Computed values

Formula  Case  Method  Remark  Result
a-HfO2 (6.7 OH/nm²)  reaction Hf(NMe2)4 → HfC8H24N4(H)* (in which the surface's O-H bond parts, with what it took from the surface in brackets; Hf(NMe2)4 = tetrakis(dimethylamido)hafnium) at a full inhibitor layer of isopropanol (bound by iPrOH + OH* → C3H7O* + H2O; 5.0 per nm²), 1.19 nm² supercell, gas pressure 10 Pa  transition-state theory on r2SCAN+rVV10  not checked against measurements; one patch of a glass that a learned potential made; with estimated vibrations  Arrhenius activation energy of the reaction from the adsorbed state at 250 °C 2.04 eV; log10 of the attempt frequency for reaction from the adsorbed state in s⁻¹ at 250 °C 9.9; log10 k_fwd (k_fwd in s⁻¹, adsorbed reactant) at 250 °C -9.7; log10 of the site-normalized forward reaction rate in s⁻¹ at 250 °C, treating the reaction as irreversible -18.7
a-SiO2 (4.1 OH/nm²)  reaction [C4H12NSi]* + RuCpEt(CO)2 → [C4H12NSi]Ru(C5H5)Et(CO)* + CO (RuCpEt(CO)2 = dicarbonyl(cyclopentadienyl)(ethyl)ruthenium) at a full inhibitor layer of bis(dimethylamino)dimethylsilane (bound by SiMe2(NMe2)2 + H* → SiC4H12N* + C2H7N; 2.1 per nm²), 1.45 nm² surface unit cell  optB88-vdW//r2SCAN+rVV10  not checked against measurements; from a constrained structure, not a true saddle; one patch of a glass that a learned potential made; the slab has a lower form  transition-state energy referenced to the reactants at infinite separation 1.59 eV; activation barrier relative to the adsorbed state 2.60 eV
bare Ru(0001)  bis(hexafluoroacetylacetonato)copper adsorbed on a full inhibitor layer of (dimethylamino)trimethylsilane (bound by SiMe3(NMe2) → SiC5H14N* + ½ H2; 1.9 per nm²), 1.57 nm² cell  transition-state theory on r2SCAN+rVV10  not checked against measurements; the adsorbed precursor is ionized, so this holds only at about one per cell; with estimated vibrations  molecular desorption activation energy from the local Arrhenius slope at 250 °C 1.09 eV; log10 of the prefactor of molecular desorption in s⁻¹ at 250 °C 18.8; log10[k_des,mol (s⁻¹)] at 150 °C 5.8; log10[k_des,mol (s⁻¹)] at 250 °C 8.3; log10[k_des,mol (s⁻¹)] at 350 °C 9.9
bare TiN(100) slab  reaction [C6H6N]* + Ru(cymene)(chd) → [C6H6N]Ru(cymene)* + chd (Ru(cymene)(chd) = (1,3-cyclohexadiene)(p-cymene)ruthenium) at a full inhibitor layer of aniline (bound by aniline → C6H6N* + ½ H2; 4.5 per nm²), less one molecule per cell,, 1.78 nm² surface unit cell  optB88-vdW//r2SCAN+rVV10  not checked against measurements  net reaction energy with reactants and products at infinite separation 1.81 eV
bare Cu(111) slab  HfCl4 adsorbed on a full inhibitor layer of diethyl disulfide (bound by Et2S2 → 2 C2H5S*; 2.7 per nm²), 1.48 nm² surface unit cell  optB88-vdW//r2SCAN+rVV10  not checked against measurements  adsorption energy of the intact molecule, negative when bound -0.59 eV
bare W(110)  Mo(C6H6)2 adsorbed on a full inhibitor layer of butanethiol (bound by BuSH → C4H9S* + ½ H2; 6.1 per nm²), less one molecule per cell,, 1.48 nm² cell  rev-vdW-DF2//r2SCAN+rVV10  not checked against measurements; a structure isn't fully relaxed; the reference layer relaxed to a lower form  adsorption energy of the intact molecule, negative when bound -0.41 eV